harmonic transition-state theory on rev-vdW-DF2 gives Si2H6* → SiH3SiH2* + H* on Ru(0001) precovered with 5.9 Cl/nm² (surface cell area 1.02 nm²) (remark: this method missed its lab check on clean surfaces' barriers) a log10 γ (reaction probability per gas-phase collision with the surface, no blocking by the layer, 300 °C) of 0.0.
harmonic transition-state theory on optB88-vdW//rev-vdW-DF2 predicts that *N2H4 → *NH2NH + *H on C6H6*-precovered Mo(110), 1.1 C6H6* nm⁻² (surface cell area 1.75 nm²) (remark: the same calculation in rev-vdW-DF2 missed its lab check on clean surfaces' barriers; any barrier to entering the layer is left out) has a log10 γ (reaction probability per gas-phase collision with the surface, no blocking by the layer, 300 °C) of 0.0.